* amorphous 1:3:6 indium-gallium-zinc oxide, O atom (of those within 4 Å) whose 1s level changes most at an O vacancy (charge +2): LAK with a full core hole on r2SCAN geometries (remark: such values missed their lab check; a learned potential made the glass; some sites aren't minima in HSE06; most sites include a lasting rearrangement of the glass) arithmetic mean of the oxygen K-edge onsets of 37 sites (defined at 0.25 Mb, 1 eV spectral broadening, energy axis calibrated with the measured ZnO peak) 531.98 eV, O K-edge XANES onset energy (minimum across 37 sites, 0.25 Mb cross-section criterion, 1 eV broadening, energy scale aligned with the measured ZnO peak) 530.78 eV, upper end of the range of oxygen K-edge onsets across 37 sites (defined at 0.25 Mb, 1 eV spectral broadening, energy axis calibrated with the measured ZnO peak) 532.73 eV, 1σ width of the distribution of O K-edge absorption onset energies over 37 sites 0.45 eV, mean O K-edge absorption threshold energy over the 4 sites coordinated to 2 Ga and 1 Zn (defined at 0.25 Mb, 1 eV broadening, energy axis calibrated on the measured ZnO peak) 532.21 eV, mean O K-edge absorption threshold energy over the 3 sites coordinated to 2 Ga and 2 Zn (defined at 0.25 Mb, 1 eV broadening, energy axis calibrated on the measured ZnO peak) 532.36 eV